At the PBE0-D3(BJ)//ωB97X-D3(BJ) level, the gas-phase dissociative electron attachment e⁻ + nPrSH → CH3CH2CH2S + H⁻ (parent molecule: 1-propanethiol) (remark: not checked against measurements) shows an E$_{th}$ (thermochemical, 0 K) of 2.96 eV.
At the rev-vdW-DF2 level, the band of the antisymmetric C-H stretch of CH3 bonded to Si (6 modes per cell) at the reacting site after the step O-H* + SiMe3(NMe2) → O-SiMe3* + HNMe2 on hydroxylated MgO(111), with 13.1 bridging OH per nm² (0.9 nm² per periodic cell) (remark: not checked against measurements; the product may have lower forms) shows an infrared intensity I$_{⊥}$ (per cell, field perpendicular to the surface plane) of 38 km/mol.
According to r²SCAN+rVV10, zinc blende GaN with Hf on 18.8% of the cation sites and compensating vacancies on 6.25% of the cation sites (stress-free, one quasi-random Ga36Hf9N48 cell) (remark: not checked against measurements) has a relative energy with respect to the wurtzite phase of 49.2 meV per formula unit.
According to PBEsol, a single Al adatom on Ta(110) (unreacted with the surface) (remark: the same calculation in r2SCAN+rVV10 missed its lab check) has an adatom binding energy E$_{b}$, free-atom reference (positive = bound) of 3.89 eV.
According to PBEsol, Li+V co-substituted rocksalt AlN (cation-site fractions: 16.7% Li, 16.7% V) (zero stress, one Al$_{32}$Li$_{8}$V$_{8}$N$_{48}$ special quasirandom structure (SQS)) (remark: the same calculation in r2SCAN+rVV10 missed its lab check; a structure wasn't relaxed in its final electronic state; a structure has almost no gap, so the k-mesh may be too coarse; sensitive to the k-mesh or electronic state) has a relative energy with respect to the wurtzite phase of -69.8 meV per formula unit.
According to r2SCAN, polar orthorhombic (Pca21) HfO2 with Al on 6.25% of the cation sites, compensating vacancies on 1.56% of the O sites and uncompensated vacancies on 3.12% of the O sites (stress-free, one quasi-random Hf30Al2O61 cell, single domain, axis 1 the long one and 3 along the polarization as counted from fluorite) (remark: not checked against measurements) has a piezoelectric coefficient d$_{33}$ of -1.5 pm/V, a piezoelectric coefficient d$_{31}$ of -2.6 pm/V, a piezoelectric coefficient d$_{32}$ of -1.2 pm/V, a piezoelectric coefficient d$_{15}$ of -2.8 pm/V, a piezoelectric coefficient d$_{24}$ of 10.3 pm/V and an effective thin-film piezoelectric constant d33,f, clamped in plane, along c of -2.68 pm/V.
According to PW6B95-D3(BJ)//ωB97X-D3(BJ), the gas-phase ligand-exchange reaction MoO$_{2}$I$_{2}$ + BH$_{3}$ → MoH(O)$_{2}$I + BH$_{2}$I (remark: not checked against measurements) has a ΔH$_{r}$(T = 298 K) of 62.3 kJ/mol.
At the r2SCAN level, Si on the F site (Si$_{F}$) in fluorite calcium fluoride shows a Bader charge of the Si atom in charge state +5 of 3.42 e, a Bader charge of the Si atom in charge state +3 of 1.83 e, a Bader charge of the Si atom in charge state +2 of 1.07 e, a Bader charge of the Si atom in charge state +1 of 0.36 e, a Bader charge of the Si atom in charge state 0 of -0.40 e and a Bader charge of the Si atom in charge state -1 of -1.16 e.
According to rev-vdW-DF2//r²SCAN+rVV10, tetrakis(tert-butoxo)hafnium adsorbed on bare Cu(111) (1.48 nm² cell) (remark: this method missed its lab check on desorption) has a molecular ΔE$_{ads}$ (negative for binding) of -0.87 eV.
According to LAK + defect scattering theory, a Ni-on-Al antisite (Ni$_{Al}$) in Al3 Ni1 (space group Pnma, orthorhombic) (Al site, Wyckoff 4c) (remark: not checked against measurements) has an isotropic average of the dilute-limit defect resistivity per at.% of 23.1 μΩ cm per at.%.
At the r²SCAN ΔSCF on r²SCAN+rVV10 geometries level, a C atom (in C4H10Ga; bonded to 2 H, C and Ga, and to Ti of the surface) of reacted GaEt3 (split into C4H10Ga (on Si and Ti) and C2H5 (on Si and Ti)) on bare (001) surface of C54-TiSi$_{2}$ (θ = 0.64 nm⁻²) (remark: its lab check passed, but had no case like this; the thin slab distorts; the surface is metastable, as it has a lower form; other products may be lower) shows a BE(C 1s) relative to the Fermi edge with single-line experimental calibration of 284.59 eV.
At the r²SCAN+rVV10//rev-vdW-DF2 level, CF$_{3}$C(O)$_{2}$CHC(CF$_{3}$)O* → CHC(CF$_{3}$)O* + CF$_{3}$C(O)O* on Ru(0001) (remark: the same calculation in rev-vdW-DF2 missed its lab check) shows an activation barrier relative to the adsorbed reactant of 0.64 eV.
At the LDA level, charge-compensated La/Sc co-doped polar orthorhombic HfO$_{2}$ (Pca2_1) with La on 6.25% and Sc on 6.25% of cation sites and vacancies on 3.12% of O sites (zero stress, one Hf$_{28}$La$_{2}$Sc$_{2}$O$_{62}$ special quasirandom structure (SQS)) (remark: not checked against measurements) shows a theoretical band gap E$_{g}$ (counting any defect levels) of 3.5 eV.
At the transition-state theory on rev-vdW-DF2//r²SCAN+rVV10 level, the reaction Mo(CO)6 → Mo(CO)5* + CO on H-passivated 4H-SiC(0001) with one H atom per top-layer Si (surface cell area 0.98 nm², p = 10 Pa) (remark: not checked against measurements; on the hexagonally stacked one of this polytype's two terraces) shows an Arrhenius activation energy for desorption of the gaseous product at 250 °C of 0.06 eV and a lg(k$_{des}$/s⁻¹) for gaseous product desorption, T = 250 °C of 12.9.
According to harmonic transition-state theory on rev-vdW-DF2, scission of surface-bound COH into surface-bound OH and a carbon adatom on the Al termination of Al$_{3}$Ta(110) (remark: this method missed its lab check on barriers; a lower minimum than the products' lies just after the saddle) has a log10(k$_{rev}$/s⁻¹) at 300 °C, per site at unit coverages of -1.6.
According to DLPNO-CCSD(T)/CBS//B3LYP-D4 plus ωB97M-V/SMD solvation with no outer waters, the aqueous-phase ligand exchange between [MoO$_{2}$(O$_{2}$)(H$_{2}$O)$_{2}$] and H$_{2}$O$_{2}$ yielding [MoO(O$_{2}$)$_{2}$(H$_{2}$O)$_{2}$] + H$_{2}$O (ligand, in any protonation state: peroxide) (remark: not checked against measurements, and ωB97M-V/SMD's mean absolute error on binding constants is 8.1 log units) has a log K$_{eq}$ at 25 °C of 7.6.